Computed values

With MACE-MPA-0 (machine-learned potential), we obtain for YCuIn [C2/m] a bulk modulus B of 66 GPa.
With PET-OMat-S (machine-learned potential), we obtain for LaSi2NbO8 [I-4m2] a bulk modulus B of 169 GPa.
Calculations on Mn4Fe3Ni [#42] with MACE-MPA-0 (machine-learned potential) yield a bulk modulus B of 193 GPa.
With DFT-r2SCAN, we obtain for GeHfO3 [#11] a bulk modulus B of 97 GPa.